Calculated properties

Within DFT-PBEsol, the (11-20) facet of delta-WN [P-6m2, No. 187] (8.5 Å film) is found to have a workfunction of 4.54 eV. As measured, WN (phase not stated) has a work function of 5 eV (capacitor top electrode material).
Within PBE+D2, a sheet of ZrTiSe4 [P2/m] (3 layers) is found to have a workfunction of 5.37 eV.
Within DFT-PBEsol, the (001) facet of rock-salt ZrN (9.2 Å film) is found to have a workfunction of 2.04 eV. In the lab, ZrN (Fm-3m) shows a work function of 3.9 eV.
Within PW91, the (001) facet of orthorhombic MoGe<sub>2</sub> (12.8 Å film) is found to have a workfunction of 3.71 eV.
Within DFT-PBE, the (11-20) facet of hexagonal InNi<sub>4</sub>Sb [P-6m2, No. 187] (6.4 Å film) is found to have a workfunction of 4.56 eV.
Within r2SCAN+rVV10, the (10-10) facet of hexagonal ZnNiLa [P-62m, No. 189] (12.3 Å film) is found to have a workfunction of 2.76 eV.
The (100) facet of monoclinic ordered Sc<sub>0.6</sub>In<sub>0.4</sub>N [C2/m, No. 12] (13.8 Å film) was studied in DFT (LDA), where its workfunction equals 5.40 eV.
A (010)-cut slab of PtSi (about 7 Å thick, with Ti for the outermost Pt) was studied in DFT (LDA) (remark: doubtful), where its workfunction equals 3.90 eV.
Within DFT-PBEsol, the (11-20) facet of trigonal Cd<sub>2</sub>SnSe<sub>2</sub>Te [P3m1, No. 156] (6.3 Å film) is found to have a workfunction of 4.62 eV.
Within SCAN, a (11-20)-cut slab of TaN (about 10 Å thick, with Mo for the outermost Ta) is found to have a workfunction of 4.57 eV.
The (100) facet of tetragonal HfSi<sub>4</sub>C<sub>5</sub> [I-4, No. 82] (3.5 Å film) was studied in DFT-PBE, where its workfunction equals 4.27 eV.
The (010) facet of monoclinic Nb<sub>4</sub>CN [P2<sub>1</sub>/m, No. 11] (7.8 Å film) was studied in DFT-PBEsol, where its workfunction equals 3.51 eV.
Within DFT (LDA), a freestanding sheet of trigonal TiSTe [P3m1, No. 156] (3 layers) (remark: doubtful) is found to have a workfunction of 4.92 eV.
The (100) facet of tetragonal SnPb<sub>4</sub>Se<sub>5</sub> [I4/mmm, No. 139] (6.4 Å film) was studied in DFT-PBE, where its workfunction equals 4.05 eV.
Within DFT-PBEsol, the (11-20) facet of rhombohedral ordered Hf<sub>0.5</sub>Zr<sub>0.5</sub>Se<sub>2</sub> [R-3m, No. 166] (9.9 Å film) is found to have a workfunction of 4.94 eV.
The (010) facet of monoclinic BaN<sub>2</sub> [C2/c, No. 15] (6.5 Å film) was studied in DFT-PBE, where its workfunction equals 1.89 eV.
Within DFT (r2SCAN), the (10-10) surface of Zr3Ru3VSi2 [P-62m] (5.7 Å film) is found to have a workfunction of 3.61 eV.
Within DFT-PBE, the (100) facet of D023 Al<sub>3</sub>Zr (6.0 Å film) is found to have a workfunction of 4.30 eV. In experiments on Al3Zr (phase not stated), the work function is 3.31 eV (1400 K, approximate).
The (111) facet of cubic SnTi<sub>3</sub> [Pm-3m, No. 221] (9.6 Å film) was studied in DFT (LDA), where its workfunction equals 4.55 eV.
The (110) facet of orthorhombic Ag<sub>2</sub>Sr [Imma, No. 74] (6.2 Å film) was studied in AM05, where its workfunction equals 2.78 eV.
A (11-20)-cut slab of Sn<sub>5</sub>Ba (about 8 Å thick, with Au for the outermost Sn) was studied in DFT (LDA), where its workfunction equals 4.07 eV.
Within RPBE, the (010) facet of monoclinic RhSi [P2<sub>1</sub>/c, No. 14] (9.2 Å film) is found to have a workfunction of 4.36 eV.
Within WC, the (110) surface of K [Im-3m] (11.2 Å film) is found to have a workfunction of 2.41 eV. In experiments on the (110) surface of K (Im-3m), the work function is 2.39 eV (single crystal, (110) face).
Within BLYP, the (010) surface of Pt2GeSi [P21/m] (7.3 Å film) is found to have a workfunction of 4.30 eV.
Within PBE+D3(BJ), a sheet of FeS [P4/nmm] (4 layers) (remark: doubtful) is found to have a workfunction of 4.82 eV.
The (110) surface of VTaC2 [P4/mmm] (8.6 Å film) was studied in DFT-PBE, where its workfunction equals 3.80 eV.
Within vdW-DF2, the (10-10) facet of hexagonal HfN [P6<sub>3</sub>/mmc, No. 194] (10.9 Å film) is found to have a workfunction of 3.42 eV. As measured, HfN (Fm-3m) has a work function of 3.7 eV.
The (010) facet of orthorhombic VTa<sub>2</sub>C<sub>3</sub> [Immm, No. 71] (8.7 Å film) was studied in DFT-PBE, where its workfunction equals 3.69 eV.
The (001) facet of alpha-Cr (10.0 Å film) was studied in DFT-PBE (remark: doubtful), where its workfunction equals 4.05 eV. When Cr (α, bcc, Im-3m) is measured, the work function is 4.5 eV.
Within DFT-PBEsol, the (100) surface of NiPdGe2 [Pmn21] (5.3 Å film) is found to have a workfunction of 4.44 eV.
Within PBE+D3(BJ), a sheet of WAsBr [Pm] (1 layer) is found to have a workfunction of 4.35 eV.
A (100) film of MnP (about 8 Å thick, with Te for the outermost P) was studied in hybrid DFT (HSE06) (remark: doubtful: this k-mesh is coarse for a metal), where its workfunction equals 4.59 eV.